First-principles data

Calculations on paired La_Hf and V_O at the 180° DW on (100) in o-Hf0.5Zr0.5O2 (Pca2_1) (tetragonal pattern flipped across the wall, polar layers lined up, alternating cation planes stacked along c, complex in the +1 charge state occupying (0, 0, 0) and (-0.25, -0.25, 0.25) of the nonpolar parent structure, 3-coordinated oxygen site, one complex every 51 Å² of wall) with PBEsol on r2SCAN+rVV10 geometries (remark: not checked against measurements; uncorrected for its images' field, which can attract the wall) yield a size of its energy difference between the two domains of 0.008 eV.
With r2SCAN on r2SCAN+rVV10 geometries, we obtain for paired Y_Hf and V_O at the 180° DW on (100) in o-Hf0.5Zr0.5O2 (Pca2_1) (tetragonal pattern flipped across the wall, polar layers lined up, alternating cation planes stacked along c, complex in the +1 charge state occupying (0, 0, 0) and (-0.25, -0.25, 0.25) of the nonpolar parent structure, 3-coordinated oxygen site, one complex every 51 Å² of wall) (remark: not checked against measurements; uncorrected for its images' field, which can attract the wall) a size of its energy difference between the two domains of 0.008 eV.
With HSE06 on r2SCAN+rVV10 geometries, we obtain for the O vacancy paired with Y replacing Hf at a head-to-tail 90° domain wall parallel to (011) in the ferroelectric o-phase (Pca21) of HfO2 (a twin that exchanges b and c, by the operation (a,c,b), charge +1, defect at (0, 0, 0) and (0.25, -0.25, -0.25) of the non-polar parent's cell, 3-fold O site, one defect per 74 Å² of wall) (remark: not checked against measurements; the periodic cell distorts the wall's potential step; uncorrected for its images' field, which can attract the wall) a size of its energy difference between the two domains of 0.002 eV.
With r2SCAN+rVV10, we obtain for paired La_Hf and V_O at the 180° DW on (100) in o-HfO2 (Pca2_1) (DW with no tetragonal-mode reversal or polar-layer shift, charge state +1, complex at (0, 0, 0) and (0.25, -0.25, 0.25) of the nonpolar parent, 3-coordinate O site, 51 Å² of DW per complex) (remark: not checked against measurements; the defect changes its form as the wall passes; the defect's form is only metastable; uncorrected for its images' field, which can attract the wall) a size of its energy difference between the two domains of 0.552 eV.
Calculations on a vacancy of O at the head-to-tail 90° domain wall on (011) in polar orthorhombic (Pca21) HfO2 (a twin that exchanges b and c, by the operation (a,c,b), charge +2, defect at (0.25, 0.75, 0.75) of the non-polar parent's cell, 3-fold O site, one defect per 74 Å² of wall) with r2SCAN+rVV10 (remark: not checked against measurements; the periodic cell distorts the wall's potential step; uncorrected for its images' field, which can attract the wall) yield a size of its energy difference between the two domains of 0.000 eV.
Calculations on paired Al_Hf and V_O at the 180° DW on (010) in o-HfO2 (Pca2_1) (Pbca-type DW (tetragonal-mode reversal, no polar-layer shift), charge state +1, complex at (0, 0, 0) and (-0.25, -0.25, 0.25) of the nonpolar parent, 3-coordinate O site, 53 Å² of DW per complex) with r2SCAN+rVV10 (remark: not checked against measurements; uncorrected for its images' field, which can attract the wall) yield a size of its energy difference between the two domains of 0.000 eV.
With LDA on r2SCAN+rVV10 geometries, we obtain for lanthanum substituted on the zirconium site at the 180° domain wall on (100) in ferroelectric Pca2_1 ZrO2 (defect of charge -1 at (0, 0, 0) in paraelectric parent coordinates, one per 51 Å² of wall, tetragonal pattern unreversed, polar layers unshifted) (remark: not checked against measurements; uncorrected for its images' field, which can attract the wall) a size of its energy difference between the two domains of 0.007 eV.
With r2SCAN+rVV10, we obtain for aluminum substituted on the hafnium site at the 180° domain wall on (010) in ferroelectric Pca2_1 Hf0.5Zr0.5O2 (with the tetragonal pattern kept and the polar layers in register, cations ordered in planes that alternate along c, at -2% biaxial strain across the polar axis, charge -1, defect at (0, 0, 0) of the non-polar parent's cell, one defect per 53 Å² of wall) (remark: not checked against measurements; the periodic cell distorts the wall's potential step; uncorrected for its images' field, which can attract the wall) a size of its energy difference between the two domains of 0.014 eV.